First-principles data

hexagonal gallium mononitride, Fe–N defect pair (Fe_Ga–N_i), charge 0, spin 2, about Cs symmetry, nucleus: Ga with 4 N at 1.93 to 1.96 Å, 3.18 Å from the atom with the most spin, mean of 2 alike by PBEsol on HSE06 geometries → quadrupole coupling eQVzz/h of ⁶⁹Ga -4.19 MHz, net spin on the atom (in its Voronoi cell) 0.009 electrons